{"formula": "a-AlO1.29N0.14 on InGaAs2", "xc": "r2SCAN with hybrid band edges", "remark": "a learned potential made the glass; this method failed its lab check", "conduction band offset (CBO, barrier for electrons) [eV]": 2.822, "valence band offset (VBO, barrier for holes) [eV]": 3.137}
{"formula": "3C-Ag(111)/trigonal Pd3P2S8(0001) interface", "xc": "r2SCAN+rVV10 with HSE06 band edges", "remark": "this method failed a lab check: a barrier's change between two metals on one substrate", "electron injection barrier [eV]": 0.40, "hole injection barrier [eV]": 2.12}
{"formula": "ScB12 on α-Ga2O3(11-20)", "xc": "r2SCAN with HSE06 band edges", "remark": "this method failed its lab check", "electron injection barrier [eV]": -0.05, "hole injection barrier [eV]": 4.67}
{"formula": "Ni2P on Si(001)", "xc": "r2SCAN with HSE06 band edges", "remark": "this method failed its lab check", "electron injection barrier [eV]": 0.58, "hole injection barrier [eV]": 0.54}
{"formula": "Nb5Te4 on Si(001)", "xc": "r2SCAN with HSE06 band edges", "remark": "this method failed its lab check", "electron injection barrier [eV]": 0.43, "hole injection barrier [eV]": 0.69}
{"formula": "ZrC(100)/1L-PdSe2 junction", "xc": "r2SCAN+rVV10 with HSE06 band edges", "remark": "the sheet didn't stay whole; this method failed a lab check: a barrier's change between two contacts, against spectra", "electron injection barrier [eV]": 0.956, "hole injection barrier [eV]": 1.289}
{"formula": "P6/mmm ZrB2(10-11) on R-3m AgInO2(01-12)", "xc": "r2SCAN+rVV10 with HSE06 band edges", "remark": "this method failed a lab check: a barrier's change between two metals on one substrate", "electron injection barrier [eV]": 0.21, "hole injection barrier [eV]": 1.41}
{"formula": "P63/mmc Co(10-11) on I4/mmm Ca4Bi2O(001)", "xc": "r2SCAN+rVV10 with HSE06 band edges", "remark": "this method failed a lab check: a barrier's change between two metals on one substrate", "electron injection barrier [eV]": 0.40, "hole injection barrier [eV]": 0.52}
{"formula": "Si(100) with a ScSi overlayer, with segregated Ag", "xc": "r2SCAN with HSE06 band edges", "remark": "this method failed its lab check", "electron injection barrier [eV]": 0.45, "hole injection barrier [eV]": 0.67}
{"formula": "SiGe(100) with a TaS2 overlayer", "xc": "r2SCAN with HSE06 band edges", "remark": "this method failed its lab check", "electron injection barrier [eV]": 0.90, "hole injection barrier [eV]": 0.13}
{"formula": "cubic LuPd(110)/tetragonal AlInAs2(112) [zincblende (110)] interface", "xc": "r2SCAN+rVV10 with HSE06 band edges", "remark": "this method failed a lab check: a barrier's change between two metals on one substrate", "electron injection barrier [eV]": 0.43, "hole injection barrier [eV]": 0.96}
{"formula": "Sr on 6H-SiC(000-1)", "xc": "r2SCAN with HSE06 band edges", "remark": "this method failed its lab check", "electron injection barrier [eV]": 2.63, "hole injection barrier [eV]": 0.28}
{"formula": "Rh(100)/1L-TiS3 junction", "xc": "r2SCAN+rVV10 with HSE06 band edges", "remark": "the sheet didn't stay whole; this method failed a lab check: a barrier's change between two contacts, against spectra", "electron injection barrier [eV]": 0.223, "hole injection barrier [eV]": 0.893}
{"formula": "monoclinic Nb2Se(001)/hexagonal SrAgP(10-12) interface", "xc": "r2SCAN+rVV10 with HSE06 band edges", "remark": "this method failed a lab check: a barrier's change between two metals on one substrate", "electron injection barrier [eV]": 1.03, "hole injection barrier [eV]": -0.08}
{"formula": "scheelite-type CaWO4(001) covered by TiN(001)", "xc": "r2SCAN+rVV10 with HSE06 band edges", "electron injection barrier [eV]": 0.64}
{"formula": "D0a Cu3Al(021)/InSe(0001) [P-6m2] interface", "xc": "r2SCAN+rVV10 with HSE06 band edges", "remark": "this method failed a lab check: a barrier's change between two metals on one substrate", "electron injection barrier [eV]": -0.09, "hole injection barrier [eV]": 1.19}
{"formula": "Si(111) with a Gd5Si3 overlayer, with segregated Mg", "xc": "r2SCAN with HSE06 band edges", "remark": "this method failed its lab check; 4f levels left out", "electron injection barrier [eV]": 0.27, "hole injection barrier [eV]": 0.85}
{"formula": "cubic ScSe(100)/cubic MgAl2O4(110) interface", "xc": "r2SCAN+rVV10 with HSE06 band edges", "remark": "this method failed a lab check: a barrier's change between two metals on one substrate", "electron injection barrier [eV]": 2.72, "hole injection barrier [eV]": 4.55}
{"formula": "6H-SiC(0001) with a LaPd5 overlayer", "xc": "r2SCAN with HSE06 band edges", "remark": "this method failed its lab check", "electron injection barrier [eV]": 1.32, "hole injection barrier [eV]": 1.59}
{"formula": "I4/mmm NbPd3(112) on P63/mmc WS2(0001)", "xc": "r2SCAN+rVV10 with HSE06 band edges", "remark": "this method failed a lab check: a barrier's change between two metals on one substrate", "electron injection barrier [eV]": 0.72, "hole injection barrier [eV]": 0.78}
{"formula": "hexagonal TaB2(10-11)/α-Zn2SiO4(21-31) interface", "xc": "r2SCAN+rVV10 with HSE06 band edges", "remark": "this method failed a lab check: a barrier's change between two metals on one substrate", "electron injection barrier [eV]": 1.45, "hole injection barrier [eV]": 3.40}
{"formula": "Si(110) with an YGe overlayer", "xc": "r2SCAN with HSE06 band edges", "electron injection barrier [eV]": 0.24, "hole injection barrier [eV]": 0.88}
{"formula": "6H-SiC(0001) with a Mo3S4 overlayer", "xc": "r2SCAN with HSE06 band edges", "remark": "this method failed its lab check", "electron injection barrier [eV]": 0.51, "hole injection barrier [eV]": 2.40}
{"formula": "TiO2(101) (rutile type) covered by Rh(001)", "xc": "r2SCAN+rVV10 with HSE06 band edges", "electron injection barrier [eV]": 1.02, "measured": "Rh on TiO2 (rutile): Schottky barrier for electrons = 0 eV (n-type, in hydrogen atmosphere)"}